Computed values

LDA run on calcium- and tantalum-codoped wurtzite AlN, with 4.17% and 2.08% of cation sites occupied, respectively, stress-free, one quasi-random Al45Ca2TaN48 cell, single domain (remark: the same calculation in r2SCAN+rVV10 missed its lab check) finished: piezoelectric modulus d33 = 7.7 pm/V, piezoelectric modulus d31 = -3.1 pm/V, piezoelectric modulus d15 = -3.5 pm/V, clamped-film piezoelectric coefficient d33,f along c = 5.41 pm/V
HSE06 run on orthorhombic Pca2_1 ZrO2 with La and Ge on 12.5% and 6.25% of the cation sites and compensating V_O on 3.12% of the O sites, stress-free, one quasi-random Zr26La4Ge2O62 cell, single domain, axis 1 the long one and 3 along the polarization as counted from fluorite (remark: not checked against measurements; the polar phase is strongly distorted; a more distorted form of the stress-free polar phase is lower) finished: piezoelectric modulus d33 = -0.6 pm/V, piezoelectric modulus d31 = -5.0 pm/V, piezoelectric modulus d32 = -0.6 pm/V, piezoelectric modulus d15 = -0.9 pm/V, piezoelectric modulus d24 = 14.4 pm/V, clamped-film piezoelectric coefficient d33,f along c = -2.11 pm/V
r2SCAN run on wurtzite GaN with Yb on 33.3% of the cation sites, stress-free, one quasi-random Ga32Yb16N48 cell, single domain (remark: the same calculation in r2SCAN+rVV10 missed its lab check) finished: piezoelectric modulus d33 = 14.5 pm/V, piezoelectric modulus d31 = -6.0 pm/V, piezoelectric modulus d15 = -4.1 pm/V, clamped-film piezoelectric coefficient d33,f along c = 8.05 pm/V
LDA run on wurtzite AlN with Dy on 25% of the cation sites, stress-free, one quasi-random Al36Dy12N48 cell, single domain (remark: the same calculation in r2SCAN+rVV10 missed its lab check) finished: piezoelectric modulus d33 = 13.5 pm/V, piezoelectric modulus d31 = -5.8 pm/V, piezoelectric modulus d15 = -5.2 pm/V, clamped-film piezoelectric coefficient d33,f along c = 7.86 pm/V